When beta-trisilicon tetranitride (-0.8% (0001) biaxial strain) is calculated with PBEsol, the lattice constant a is 7.564 Å, the lattice constant c is 2.921 Å, the density is 3.219 g/cm³, the mean distance to the nearest neighbour is 1.727 Å, the shortest distance from N to its first shell of neighbours is 1.723 Å and the longest distance from N to its first shell of neighbours is 1.736 Å. As measured, unstrained Si3N4 (hexagonal, P63/m) has a = 7.608, c = 2.911 Å (298 K, hexagonal form with the shorter c axis). As measured, unstrained Si3N4 (β, P63/m) has a density of 3.1 g/cm³ (ceramic, hot-pressed).